crystal	system	theory	remark	result
aqueous-phase breaking of the Si-H bond of Si(OH)F2-H by the F⁻ ion	3 further explicit waters, etchant at 1 mol/L, associative path	ωB97M-V/SMD//B3LYP-D4	this method missed its lab check; no saddle was found, so a constrained structure stands in for it	Gibbs energy of the first transition state relative to the separated reactants (Si-F forms, 25 °C) 22.3 kJ/mol
aqueous cleavage of the Si-O bond of Si(CH=CH2)(OH)2-OSiH3 (a cluster model of a low-k film or a silane's monolayer) by water	3 further explicit waters, in pure water, associative path	r2SCAN-D4/SMD//B3LYP-D4	this method missed its lab check; in ωB97M-V/SMD it lies below a neighboring minimum, so is no barrier from that side	Gibbs energy of the first transition state relative to the separated reactants (Si-O forms and 2 H transfers, 25 °C) 78.7 kJ/mol; Gibbs energy of the second transition state relative to the separated reactants (Si-O breaks and H transfer, 25 °C) 80.0 kJ/mol
aqueous GeF3-OGe(OH)3 + F⁻ reaction (Ge–O cleavage, GeO2 cluster model)	3 further explicit waters, etchant at 1 mol/L, associative path	ωB97M-V/SMD//B3LYP-D4	this method missed its lab check; no saddle was found, so a constrained structure stands in for it; in ωB97M-V/SMD it lies below a neighboring minimum, so is no barrier from that side	Gibbs energy of the first transition state relative to the separated reactants (Ge-F forms, 25 °C) 13.5 kJ/mol
Si-O bond-breaking step for hydrogen silsesquioxane (cluster model SiH3-OSiH3) reacting with HF in water	3 further explicit waters, etchant at 1 mol/L, associative path	DLPNO-CCSD(T)/CBS//B3LYP-D4 plus ωB97M-V/SMD solvation	this method missed its lab check; in ωB97M-V/SMD it lies below a neighboring minimum, so is no barrier from that side	Gibbs energy of the first transition state relative to the separated reactants (Si-F forms and 2 H transfers, 25 °C) 63.1 kJ/mol; Gibbs energy of the second transition state relative to the separated reactants (2 H transfers, 25 °C) 60.6 kJ/mol
aqueous reaction between the OH⁻ anion and SiH3-F that breaks the Si–F bond	3 further explicit waters, etchant at 1 mol/L, associative path	PBE0-D3(BJ)/SMD//B3LYP-D4	this method missed its lab check; no saddle was found, so a constrained structure stands in for it; in ωB97M-V/SMD it lies below a neighboring minimum, so is no barrier from that side	Gibbs energy of the first transition state relative to the separated reactants (Si-O forms and H transfer, 25 °C) 29.6 kJ/mol
aqueous Ge-Si scission with OH⁻ as the etching species (GeF3-SiH3 cluster for SiGe)	3 further explicit waters, etchant at 1 mol/L, associative path	r2SCAN-D4/SMD//B3LYP-D4	this method missed its lab check; no saddle was found, so a constrained structure stands in for it; in ωB97M-V/SMD it lies below a neighboring minimum, so is no barrier from that side	Gibbs energy of the first transition state relative to the separated reactants (Ge-O forms and H transfer, 25 °C) 28.3 kJ/mol
the aqueous cleavage of the Si-Si bond of Si(SiH3)F2-SiH3 (a cluster model of silicon) by HCl	3 further explicit waters, etchant at 1 mol/L, its parts already together, associative path	ωB97M-V/SMD//B3LYP-D4	this method missed its lab check; in ωB97M-V/SMD it lies below a neighboring minimum, so is no barrier from that side	Gibbs energy of the first transition state relative to the separated reactants (Si-Cl forms and H transfer, 25 °C) 17.6 kJ/mol
the aqueous cleavage of the Si-N bond of Si(NHSiH3)2(NH2)-NHSiH3 (a cluster model of silicon nitride) by acid hydrolysis with H3O⁺	3 further explicit waters, etchant at 1 mol/L, associative path	ωB97M-V/SMD//B3LYP-D4	this method missed its lab check; no saddle was found, so a constrained structure stands in for it	Gibbs energy of the first transition state relative to the separated reactants (Si-O forms, 25 °C) 15.1 kJ/mol
the aqueous cleavage of the Si-Si bond of SiH(OSiH3)(SiH3)-SiH3 (a cluster model of silicon's native oxide) by F⁻	3 further explicit waters, etchant at 1 mol/L, associative path	LC-ωPBE-D3(BJ)/SMD//B3LYP-D4	this method missed its lab check; no saddle was found, so a constrained structure stands in for it	Gibbs energy of the first transition state relative to the separated reactants (Si-F forms, 25 °C) 51.4 kJ/mol; Gibbs energy of the second transition state relative to the separated reactants (Si-Si breaks, 25 °C) 84.5 kJ/mol; Gibbs energy of the third transition state relative to the separated reactants (Si-O forms, 25 °C) 87.9 kJ/mol
oxidative attack by peroxyacetic acid on the Ge–H bond of GeF3-H in aqueous medium	3 further explicit waters, etchant at 1 mol/L, multistep oxidation	r2SCAN-D4/SMD//B3LYP-D4	this method missed its lab check; no saddle was found, so a constrained structure stands in for it; in ωB97M-V/SMD it lies below a neighboring minimum, so is no barrier from that side	Gibbs energy of the first transition state relative to the separated reactants (Ge-O forms and H transfer, 25 °C) 30.7 kJ/mol
Ge–Ge oxidation in Ge(GeH3)3–GeH3 (Ge cluster model) by HO2⁻(aq)	3 further explicit waters, etchant at 1 mol/L, multistep oxidation	r2SCAN-D4/SMD//B3LYP-D4	this method missed its lab check; no saddle was found, so a constrained structure stands in for it	Gibbs energy of the first transition state relative to the separated reactants (Ge-O forms and Ge-Ge breaks, 25 °C) 76.4 kJ/mol
the aqueous oxidation of the Ge-Si bond of Ge(SiH3)(OH)2-SiH3 (a cluster model of SiGe) by H2O2 with H3O⁺	3 further explicit waters, etchant at 1 mol/L, its parts already together, multistep oxidation	ωB97M-V/C-PCM//B3LYP-D4	this method missed its lab check; in ωB97M-V/SMD it lies below a neighboring minimum, so is no barrier from that side	Gibbs energy of the first transition state relative to the separated reactants (Si-O forms and 2 H transfers, 25 °C) 65.3 kJ/mol
Si-Cl bond breaking on halogen-etched silicon with H2O as the attacking species (SiH2(SiH3)-Cl cluster, aq.)	3 further explicit waters, in pure water, associative path	PBE0-D3(BJ)/SMD//B3LYP-D4	this method missed its lab check; no saddle was found, so a constrained structure stands in for it	Gibbs energy of the first transition state relative to the separated reactants (Si-O forms, 25 °C) 24.4 kJ/mol
HF-assisted hydrolysis of the Si–F bond in Si(OSiH3)3–F (a cluster model of fluorinated SiO2) in aqueous solution	3 further explicit waters, etchant at 1 mol/L, associative path	LC-ωPBE-D3(BJ)/SMD//B3LYP-D4	this method missed its lab check; in ωB97M-V/SMD it lies below a neighboring minimum, so is no barrier from that side	Gibbs energy of the first transition state relative to the separated reactants (Si-O forms and H transfer, 25 °C) 64.7 kJ/mol
neutral Si–Ge bond hydrolysis in SiH2(GeH3)–GeH3 (SiGe cluster model) in water	3 further explicit waters, in pure water, associative path	r2SCAN-D4/SMD//B3LYP-D4	this method missed its lab check; in ωB97M-V/SMD it lies below a neighboring minimum, so is no barrier from that side	Gibbs energy of the first transition state relative to the separated reactants (Si-O forms and 2 H transfers, 25 °C) 95.3 kJ/mol
Ge-Ge bond cleavage by F⁻ in the germanium cluster model Ge(GeH3)2(OH)-GeH3 in water	3 further explicit waters, etchant at 1 mol/L, direct path with no adduct	ωB97M-V/C-PCM//B3LYP-D4	this method missed its lab check; no saddle was found, so a constrained structure stands in for it	Gibbs energy of the first transition state relative to the separated reactants (Ge-F forms and Ge-Ge breaks, 25 °C) 105.1 kJ/mol
hydrolytic Ge–Si cleavage facilitated by aqueous F⁻ in a GeH2(SiH3)-SiH3 cluster representing SiGe	3 further explicit waters, etchant at 1 mol/L, direct path with no adduct	r2SCAN-D4/SMD//B3LYP-D4	this method missed its lab check; no saddle was found, so a constrained structure stands in for it	Gibbs energy of the first transition state relative to the separated reactants (Ge-O forms, Ge-Si breaks and H transfer, 25 °C) 176.0 kJ/mol
H3PO4-induced splitting of the Si–N bond in a water-solvated silicon nitride cluster (SiF3-NH2)	3 further explicit waters, etchant at 1 mol/L, associative path	PBE0-D3(BJ)/SMD//B3LYP-D4	this method missed its lab check; no saddle was found, so a constrained structure stands in for it	Gibbs energy of the first transition state relative to the separated reactants (Si-O forms, 25 °C) 27.2 kJ/mol
reaction of the HF2⁻ ion with Si(GeH3)F2-H (a cluster model of SiGe) in water that breaks the Si-H bond	3 further explicit waters, etchant at 1 mol/L, associative path	r2SCAN-D4/SMD//B3LYP-D4	this method missed its lab check; in ωB97M-V/SMD it lies below a neighboring minimum, so is no barrier from that side	Gibbs energy of the first transition state relative to the separated reactants (Si-F forms, 25 °C) 21.0 kJ/mol
the aqueous cleavage of the Si-H bond of Si(GeH3)3-H (a cluster model of SiGe) by HF	3 further explicit waters, etchant at 1 mol/L, associative path	PBE0-D3(BJ)/SMD//B3LYP-D4	this method missed its lab check; in ωB97M-V/SMD it lies below a neighboring minimum, so is no barrier from that side	Gibbs energy of the first transition state relative to the separated reactants (Si-F forms and 2 H transfers, 25 °C) 78.4 kJ/mol
aqueous Ge-Si scission with HF2⁻ as the etching species (GeF3-SiH3 cluster for SiGe)	3 further explicit waters, etchant at 1 mol/L, associative path	ωB97M-V/SMD//B3LYP-D4	this method missed its lab check; no saddle was found, so a constrained structure stands in for it	Gibbs energy of the first transition state relative to the separated reactants (Ge-F forms, 25 °C) 27.3 kJ/mol
oxidation by aqueous HO2⁻ of the Si–H bond in silicon modeled as a Si(SiH3)2F–H cluster	3 further explicit waters, etchant at 1 mol/L, multistep oxidation	LC-ωPBE-D3(BJ)/SMD//B3LYP-D4	this method missed its lab check; no saddle was found, so a constrained structure stands in for it	Gibbs energy of the first transition state relative to the separated reactants (Si-O forms, 25 °C) 17.9 kJ/mol
aqueous-phase breaking of the Si-H bond of SiF3-H by the F⁻ ion	3 further explicit waters, etchant at 1 mol/L, associative path	ωB97M-V/SMD//B3LYP-D4	this method missed its lab check; no saddle was found, so a constrained structure stands in for it	Gibbs energy of the first transition state relative to the separated reactants (Si-F forms, 25 °C) 30.8 kJ/mol
aqueous cleavage of the Si-N bond of SiF2-NH in the ring SiF2NH(SiH2NH)2 (a cluster model of silicon nitride) by HF with H3O⁺	3 further explicit waters, etchant at 1 mol/L, its parts already together, associative path	ωB97M-V/C-PCM//B3LYP-D4	this method missed its lab check; in ωB97M-V/SMD it lies below a neighboring minimum, so is no barrier from that side	Gibbs energy of the first transition state relative to the separated reactants (Si-F forms and H transfer, 25 °C) 21.2 kJ/mol
oxidation by aqueous HO2⁻ of the Si–H bond in silicon modeled as a SiH(SiH3)2–H cluster	1 further explicit water, etchant at 1 mol/L, multistep oxidation	ωB97M-V/SMD//B3LYP-D4	this method missed its lab check; in ωB97M-V/SMD it lies below a neighboring minimum, so is no barrier from that side; with so few waters the separated reactants lie too high, so the etchant seems too reactive	Gibbs energy of the first transition state relative to the separated reactants (Si-O forms, 25 °C) 23.0 kJ/mol
aqueous hydrolysis of the germanium model compound Ge(GeH3)3-GeH3 at the Ge-Ge bond	3 further explicit waters, in pure water, direct path with no adduct	LC-ωPBE-D3(BJ)/SMD//B3LYP-D4	this method missed its lab check; no saddle was found, so a constrained structure stands in for it	Gibbs energy of the first transition state relative to the separated reactants (Ge-O forms, Ge-Ge breaks and H transfer, 25 °C) 199.2 kJ/mol
neutral Ge–Sn bond hydrolysis in GeF3–SnH3 (GeSn cluster model) in water	3 further explicit waters, in pure water, associative path	ωB97M-V/C-PCM//B3LYP-D4	this method missed its lab check; in ωB97M-V/SMD it lies below a neighboring minimum, so is no barrier from that side	Gibbs energy of the first transition state relative to the separated reactants (2 Ge-O bonds form, 25 °C) 28.0 kJ/mol
Si–H bond scission by OH⁻(aq) in the Si(OSiH3)(SiH3)2–H cluster representing the native oxide of Si	3 further explicit waters, etchant at 1 mol/L, associative path	ωB97M-V/SMD//B3LYP-D4	this method missed its lab check; in ωB97M-V/SMD it lies below a neighboring minimum, so is no barrier from that side	Gibbs energy of the first transition state relative to the separated reactants (Si-O forms and H transfer, 25 °C) 33.0 kJ/mol
aqueous cleavage of the Ge-O bond of GeH2(GeH3)-OH (a cluster model of germanium) by F⁻	3 further explicit waters, etchant at 1 mol/L, associative path	r2SCAN-D4/SMD//B3LYP-D4	this method missed its lab check; no saddle was found, so a constrained structure stands in for it	Gibbs energy of the first transition state relative to the separated reactants (Ge-F forms, 25 °C) 64.8 kJ/mol; Gibbs energy of the second transition state relative to the separated reactants (Ge-O breaks, 25 °C) 75.1 kJ/mol
cleavage of the Ge–Ge bond in the Ge cluster model Ge(GeH3)3-GeH3 by aqueous HF2⁻	3 further explicit waters, etchant at 1 mol/L, direct path with no adduct	r2SCAN-D4/SMD//B3LYP-D4	this method missed its lab check; no saddle was found, so a constrained structure stands in for it	Gibbs energy of the first transition state relative to the separated reactants (Ge-F forms and Ge-Ge breaks, 25 °C) 169.1 kJ/mol
wet-etch step in which aqueous OH⁻ cleaves the Ge-H bond of the Ge cluster model GeH(GeH3)2-H	no further explicit waters, etchant at 1 mol/L, direct path with no adduct	PBE0-D3(BJ)/SMD//B3LYP-D4	this method missed its lab check; no saddle was found, so a constrained structure stands in for it; with so few waters the separated reactants lie too high, so the etchant seems too reactive	Gibbs energy of the first transition state relative to the separated reactants (Ge-O forms and Ge-H breaks, 25 °C) 82.9 kJ/mol
aqueous oxidation of the Si-Si bond of Si(OH)-Si across the dimer of a nine-atom cage cut from Si(100) and capped with H (a cluster model of silicon) by peracetic acid	3 further explicit waters, etchant at 1 mol/L, multistep oxidation	r2SCAN-D4/SMD//B3LYP-D4	this method missed its lab check; in ωB97M-V/SMD it lies below a neighboring minimum, so is no barrier from that side	Gibbs energy of the first transition state relative to the separated reactants (Si-O forms and H transfer, 25 °C) 62.1 kJ/mol